| Formula | Symmetry | System | Method | Remark | Result |
|---|---|---|---|---|---|
| MnP-type platinum monosilicide | - | substitutional scandium impurity at the platinum site, site fraction 1/16 | DFT (PBEsol) | - | ΔE_sub 0.6 eV |
| Al2IrMg4Pt | P-6m2 | substitutional zinc impurity at the platinum site, site fraction 1/4 | r2SCAN+SOC | - | ΔE_sub 2.4 eV |
| Mn2FeTaO6 | R3 | Ag substituting for Mn (site 1 of 2), 1 in 8 | r2SCAN+rVV10 | - | calculated width of the largest electronic gap close to EF 0.552 eV; calculated HOMO-LUMO gap 0.000 eV |
| La4O4S3Se | Cm | - | SevenNet-l3i5 (machine-learned potential) | - | heat of formation -2.7 eV/atom |
| HgSe5Sn4 | C2/m | - | MACE-MPA-0 (machine-learned potential) | - | heat of formation -0.4 eV/atom |
| LiNSeTh | R-3m | substitutional lead impurity at the lithium site, site fraction 1/8 | DFT (r2SCAN) | doubtful: the moment doesn't fit the electron count, so bands are partly filled on this k-mesh | net μ_spin per cell 0.556 Bohr magnetons; highest spin moment of any atom 0.085 Bohr magnetons |
| Mn5Rh | P-62m | (10-10) surface, 3.8 Å film | DFT-LDA | doubtful: the cells may differ in a second way, such as a distortion that only some of them made, so their differences needn't come from the stated change | density of electronic states g(E) within roughly 0.2 eV on either side of the Fermi level 1.279 states/eV per atom; near-EF spin polarization 23.80 %; highest spin moment of any atom 3.672 Bohr magnetons |
| AgCd2GaSe4 | I-42m | Ge substituting for Ga, 1 in 5 | r2SCAN+D3(BJ) | doubtful | ΔE_sub 1.9 eV |
| vanadium(IV) selenide | P63/mmc | neutral nitrogen interstitial defect, 36-atom simulation cell | r2SCAN+D3(BJ) | - | density of electronic states g(E) within roughly 0.4 eV on either side of the Fermi level 0.419 states/eV per atom; near-EF spin polarization 42.26 %; net μ_spin per cell 9.239 Bohr magnetons; highest spin moment of any atom 1.228 Bohr magnetons |
| In2Rh (111) surface | Fm-3m | thickness t = 14.5 Å | DFT (r2SCAN) | - | E_vac − EF 4.1 eV |
| Co2Pd2Ni | R3m | - | DFT (PBEsol) | - | single-crystal elastic constant C13 133.6 GPa; single-crystal elastic constant C33 378.7 GPa; single-crystal elastic constant C44 72.69 GPa; highest spin moment of any atom 1.831 Bohr magnetons; Poisson's ratio (Hill) 0.315; speed of sound (longitudinal, polycrystalline) 5.696 km/s |
| MgMo2Si2 | P4/mbm | (100) surface, 13.2 Å film | DFT-LDA | - | density of electronic states g(E) within roughly 0.2 eV on either side of the Fermi level 0.648 states/eV per atom |
| tetragonal iron disilicide | - | substitutional cobalt impurity at the silicon site, site fraction 1/16 | AM05 | - | density of electronic states g(E) within roughly 0.4 eV on either side of the Fermi level 0.480 states/eV per atom; near-EF spin polarization -4.08 %; net μ_spin per cell 0.510 Bohr magnetons; highest spin moment of any atom 0.371 Bohr magnetons |
| CaHfN2 | R-3m | substitutional cadmium impurity at the calcium site, site fraction 1/16 | DFT-LDA | doubtful: it includes the strain energy of another functional's geometry | ΔE_sub 3.4 eV |
| Ca2MgSe3 | Immm | As substituting for Se (site 2 of 2), 1 in 15 | hybrid DFT (HSE06) | doubtful: it includes the strain energy of another functional's geometry | ΔE_sub 3.0 eV |
| CoGaPtTi | - | (100)-oriented film, slab thickness of about 10 Å | BEEF-vdW | - | density of electronic states g(E) within roughly 0.2 eV on either side of the Fermi level 0.716 states/eV per atom |
| AgCaCuY | F-43m | - | DFT (r2SCAN) | - | a 7.127 Å |
| Zr4Ru7Si6 | Im-3m | - | HSEsol | - | density of electronic states g(E) within roughly 0.4 eV on either side of the Fermi level 0.323 states/eV per atom |
| Ge3Pt5Si2Ti5 | R3m | substitutional gold impurity at the platinum site (site 2 of 5), with 6.67% gold | r2SCANh | doubtful | net μ_spin per cell 1 Bohr magnetons; highest spin moment of any atom 0.277 Bohr magnetons |
| Ba5Mg4In4 | P-1 | neutral Ba vacancy (4-fold site), 26-atom cell | DFT (r2SCAN) | - | density of electronic states g(E) within roughly 0.4 eV on either side of the Fermi level 0.750 states/eV per atom |
| IrTa | Pmma | substitutional niobium impurity at the tantalum site (site 2 of 2), with 16.7% niobium | mBEEF | - | density of electronic states g(E) within roughly 0.4 eV on either side of the Fermi level 0.749 states/eV per atom |
| O11Zr6 | Pmm2 | substitutional niobium impurity at the zirconium site (site 3 of 6), with 8.33% niobium | CAM-B3LYP | doubtful | calculated width of the largest electronic gap close to EF 4.016 eV |
| AlMn2Ti | Fm-3m | - | PET-OMat-S (machine-learned potential) | - | atomic volume 13 Å^3/atom |
| Ga2Al3As2Sb3 | R3m | (11-20) surface, 8.4 Å film | TPSS | - | ionization energy 4.9 eV |